Simulation summary

## AlScN₂ in P4/mmm, #123, -0.5% uniaxial strain parallel to [110]
PBE results
me*: 0.23 m0

## KLaS₂ (potassium lanthanum sulfide) in R3̄m, #166, under 4.5 GPa pressure
rVV10 results
me*: 0.56 m0

## GeSi3 in P3m1
PBEsol+SOC results
remark: doubtful: the gap is so narrow that the bands may be inverted
me*: 0.27 m0

## AlBN₂ in R3m, #160, -1.5% equibiaxial strain in (0001)
LDA results
me*: 0.40 m0

## ZrSiC2 in R3m
mBJ results
me*: 0.55 m0

## ferroelectric lithium niobate, under 4 GPa pressure
PBE results
remark: doubtful
me*: 1.15 m0

## GaBP₂ in P3m1, #156
PBE results
me*: 0.32 m0

## antifluorite Na2Se in Fm-3m
PBE results
me*: 0.23 m0

## ZnHgS₂ in P3m1, #156
r2SCAN results
me*: 0.11 m0

## zinc blende boron phosphide in F4̄3m, #216, -1.5% equibiaxial strain in (111)
PBEsol results
me*: 0.32 m0
lab value: unstrained BP (zincblende, F-43m): electron mass = 0.67 m_e (300 K)

## cubic boron arsenide, -1.5% equibiaxial strain in (001)
WC results
me*: 0.29 m0

## Mg₂BaP₂ in P3̄m1, #164
mBJ results
me*: 0.46 m0